Calculated properties

PBEsol run on SrMgO4 (strontium magnesium oxide) (space group C2, no. 5), under biaxial strain of +0.5% in the (100) plane finished: strong optical absorption onset E_onset at 10 μm⁻¹ = 3.489 eV, spectral reflectance at 589 nm = 10.85 %, n(589 nm) = 1.982, k at 589 nm = 0.000, n(193 nm) = 2.220, k at 193 nm = 0.185
rev-vdW-DF2 run on BeCu2GeS4 (space group I-4), -1.5% biaxial strain in the (001) plane finished: strong optical absorption onset E_onset at 10 μm⁻¹ = 1.639 eV, spectral reflectance at 589 nm = 27.76 %, n(589 nm) = 2.760, k at 589 nm = 1.070, n(193 nm) = 2.573, k at 193 nm = 1.649
WC run on LuSeH (space group P-6m2, no. 187) finished: strong optical absorption onset E_onset at 10 μm⁻¹ = 2.904 eV, spectral reflectance at 589 nm = 31.31 %, n(589 nm) = 3.523, k at 589 nm = 0.235, n(193 nm) = 2.004, k at 193 nm = 2.439
r2SCAN run on Sr8SnPbO12 (strontium tin lead oxide) (space group R-3, no. 148), ε_[11-20] = +1%, uniaxial finished: strong optical absorption onset E_onset at 10 μm⁻¹ = 3.533 eV, spectral reflectance at 589 nm = 11.71 %, n(589 nm) = 2.041, k at 589 nm = 0.000, n(193 nm) = 2.074, k at 193 nm = 0.926
HSE06 run on BaSrAgBi (space group F-43m) finished: strong optical absorption onset E_onset at 10 μm⁻¹ = 0.696 eV, spectral reflectance at 589 nm = 26.68 %, n(589 nm) = 2.548, k at 589 nm = 1.145, n(193 nm) = 0.896, k at 193 nm = 1.598
PBE0 run on ordered In0.25Al0.75As0.75P0.25 (space group Amm2, no. 38), +1.5% shear deformation between [100] and [001] finished: strong optical absorption onset E_onset at 10 μm⁻¹ = 3.730 eV, spectral reflectance at 589 nm = 24.03 %, n(589 nm) = 2.923, k at 589 nm = 0.000, n(193 nm) = 2.135, k at 193 nm = 3.000
HSE06 run on Ge2Bi2S5 (space group P-3m1, no. 164), under biaxial strain of -1.2% in the (0001) plane finished: strong optical absorption onset E_onset at 10 μm⁻¹ = 1.729 eV, spectral reflectance at 589 nm = 51.37 %, n(589 nm) = 5.753, k at 589 nm = 1.309, n(193 nm) = 0.819, k at 193 nm = 2.028
HSE06 run on MnCdS2 (manganese cadmium sulfide) (space group P-4m2, no. 115) (remark: not the ground state) finished: strong optical absorption onset E_onset at 10 μm⁻¹ = 3.639 eV, spectral reflectance at 589 nm = 20.56 %, n(589 nm) = 2.659, k at 589 nm = 0.005, n(193 nm) = 2.233, k at 193 nm = 1.472
HSE06 run on CaZnCdSeO6 (space group R3, no. 146) (remark: doubtful: the cells may differ in a second way, such as a distortion that only some of them made, so their differences needn't come from the stated change) finished: strong optical absorption onset E_onset at 10 μm⁻¹ = 5.044 eV
HSEsol run on ε-iron monosilicide finished: strong optical absorption onset E_onset at 10 μm⁻¹ = 1.473 eV, spectral reflectance at 589 nm = 46.30 %, n(589 nm) = 4.876, k at 589 nm = 1.341, n(193 nm) = 3.132, k at 193 nm = 1.991
PBEsol run on ordered Mg0.25Cd0.75Se0.5Te0.5 (space group Cmm2, no. 35) finished: strong optical absorption onset E_onset at 10 μm⁻¹ = 2.375 eV, spectral reflectance at 589 nm = 26.12 %, n(589 nm) = 3.074, n(193 nm) = 1.707, k at 193 nm = 2.262
OFR2 run on K2NiF4-type Ba2ZrO4, +3% [001] uniaxial strain, lateral dimensions fixed finished: strong optical absorption onset E_onset at 10 μm⁻¹ = 4.178 eV, spectral reflectance at 589 nm = 14.41 %, n(589 nm) = 2.224, k at 589 nm = 0.000, n(193 nm) = 2.127, k at 193 nm = 1.058
HSEsol run on RbIF6 (space group R-3m) finished: strong optical absorption onset E_onset at 10 μm⁻¹ = 5.065 eV, spectral reflectance at 589 nm = 5.729 %, n(589 nm) = 1.629, k at 589 nm = 0.000, n(193 nm) = 0.895, k at 193 nm = 0.002
PBEsol run on CaHfN2 (space group I41/amd) finished: strong optical absorption onset E_onset at 10 μm⁻¹ = 1.661 eV, spectral reflectance at 589 nm = 32.15 %, n(589 nm) = 3.398, k at 589 nm = 0.831, n(193 nm) = 2.000, k at 193 nm = 1.671
PBEsol run on MgZn5S4Te2 (space group R3) finished: strong optical absorption onset E_onset at 10 μm⁻¹ = 3.087 eV, spectral reflectance at 589 nm = 24.30 %, n(589 nm) = 2.942, k at 589 nm = 0.078, n(193 nm) = 2.002, k at 193 nm = 2.184
HSE06 run on Pb4CdS3Se2 (space group I4/mmm, no. 139) finished: strong optical absorption onset E_onset at 10 μm⁻¹ = 1.984 eV, spectral reflectance at 589 nm = 40.40 %, n(589 nm) = 4.404, k at 589 nm = 0.596, n(193 nm) = 1.048, k at 193 nm = 1.748
r2SCAN run on FrK2AgAu2As2 (space group C2/m, no. 12) finished: strong optical absorption onset E_onset at 10 μm⁻¹ = 1.896 eV, spectral reflectance at 589 nm = 35.27 %, n(589 nm) = 3.728, k at 589 nm = 0.825, n(193 nm) = 1.298, k at 193 nm = 1.104
HSE06 run on orthorhombic perovskite MgTiO3 (space group Pnma) finished: strong optical absorption onset E_onset at 10 μm⁻¹ = 4.261 eV, spectral reflectance at 589 nm = 15.42 %, n(589 nm) = 2.293, k at 589 nm = 0.000, n(193 nm) = 1.595, k at 193 nm = 1.614; vs lab value: MgTiO3 (geikielite (hexagonal), R-3): refractive index 2.19 (mean index)
PBEsol run on tetragonal PbBi2Ta2O9, cell parameters taken from BaBi2Ta2O9 finished: strong optical absorption onset E_onset at 10 μm⁻¹ = 3.433 eV, spectral reflectance at 589 nm = 22.96 %, n(589 nm) = 2.840, k at 589 nm = 0.000, n(193 nm) = 1.851, k at 193 nm = 2.193
r2SCAN run on BaSiO3 (space group P212121) finished: strong optical absorption onset E_onset at 10 μm⁻¹ = 6.564 eV, spectral reflectance at 589 nm = 7.014 %, n(589 nm) = 1.720, k at 589 nm = 0.000, n(193 nm) = 2.143, k at 193 nm = 0.109; vs lab value: refractive index 1.67
r2SCAN run on Nb2Os3Sn2 intermetallic (space group R3m, no. 160), ε_[0001] = -3%, uniaxial finished: strong optical absorption onset E_onset at 10 μm⁻¹ = 1.363 eV, spectral reflectance at 589 nm = 55.13 %, n(589 nm) = 5.735, k at 589 nm = 2.401, n(193 nm) = 1.567, k at 193 nm = 2.591
HSE06+D3(BJ) run on HfZr2S3Se3 (space group R3, no. 146) finished: strong optical absorption onset E_onset at 10 μm⁻¹ = 2.270 eV, spectral reflectance at 589 nm = 35.62 %, n(589 nm) = 3.952, k at 589 nm = 0.176, n(193 nm) = 2.537, k at 193 nm = 1.905
PBEsol run on Ca3Ga3Sn2VO14 (space group P321, no. 150) finished: strong optical absorption onset E_onset at 10 μm⁻¹ = 2.362 eV, spectral reflectance at 589 nm = 20.84 %, n(589 nm) = 2.662, n(193 nm) = 1.930, k at 193 nm = 0.868
HSE06+D3(BJ) run on SeO2 (space group P42/mbc), at 3 GPa finished: strong optical absorption onset E_onset at 10 μm⁻¹ = 5.359 eV, spectral reflectance at 589 nm = 12.27 %, n(589 nm) = 2.078, k at 589 nm = 0.000, n(193 nm) = 2.924, k at 193 nm = 1.135; vs lab value: SeO2 (P42/mbc) at ambient pressure: refractive index 1.76 (at 589 nm)